Calculated properties

## Ga<sub>2</sub>ZnMgBa [C2]
MACE-MPA-0 (machine-learned potential) results
formation enthalpy: -0.3 eV atom⁻¹

## Ni<sub>14</sub>PtFe [Amm2], -2.25% biaxial strain in the (100) plane
PBEsol results
average volume per atom: 10 Å3/atom

## scheelite-type barium tungstate
HSE06 results
lattice parameter along the a axis: 5.660 Å
c lattice constant: 12.72 Å
density: 6.280 g/cc
⟨d<sub>NN</sub>⟩: 1.945 Å
shortest O–X distance (X in the first shell): 1.783 Å
longest O–X distance (X = first-shell neighbor): 1.783 Å
measured: a = 5.65, c = 12.725 Å (tetragonal), density 6.4 g/cm³ (tetragonal)

## SnNiLa<sub>2</sub>O<sub>6</sub> [P4/mmm]
MACE-MPA-0 (machine-learned potential) results
average volume per atom: 13 Å3/atom

## Bi<sub>2</sub>CuO<sub>6</sub> [C2]
PBEsol results
average volume per atom: 13 Å3/atom

## hexagonal lutetium oxide
LDA results
computed E<sub>g</sub> (direct): 3.774 eV
measured: Lu2O3 (cubic, Ia-3): band gap 5.8 eV

## BiIrRbO<sub>6</sub> [P312]
vdW-DF-C09 results
remark: doubtful: it includes the strain energy of another functional's geometry
formation enthalpy: -1.1 eV atom⁻¹

## C<sub>2</sub>N<sub>2</sub>Te<sub>3</sub> [Pnma], at 1 GPa
r²SCAN+rVV10 results
computed E<sub>g</sub> (direct): 1.635 eV